Calculated properties

1. Ti3Co2Cu3 (space group P-62m): PET-OMat-S (machine-learned potential) single-crystal elastic constant C44 47.95 GPa, VRH Poisson's ratio 0.338, aggregate compressional wave velocity V_P 5.480 km s⁻¹, speed of sound (shear waves, polycrystal) 2.714 km s⁻¹, Debye temperature Θ_D from the average sound velocity 381.1 K